Simulation summary

Na3AgBr3I (Pm-3m); PBE0; shear modulus (Hill average): 10.94 GPa; Young's modulus (Hill average): 28.27 GPa; elastic constant C11: 41.80 GPa; elastic constant C12: 13.15 GPa; elastic constant C44: 9.12 GPa; highest zone-centre vibration of the computed cell: 191.7 cm⁻¹
La₂TeSeHF (Imm2, no. 44); PET-MAD-S 1.6 (machine-learned potential); shear modulus (Hill average): 37.43 GPa; Young's modulus (Hill average): 95.21 GPa; highest zone-centre vibration of the computed cell: 865.8 cm⁻¹; energy of mixing from La2TeSeH2 and La2TeSeF2 in the P-6m2 structure: 5.491 meV/atom; Poisson's ratio (Hill average): 0.272; longitudinal speed of sound in a polycrystal: 4.369 km/s